Simulation summary

With r²SCAN, we obtain for TiCuBe2 in R-3m a net magnetization of 0.2 μ_B/atom.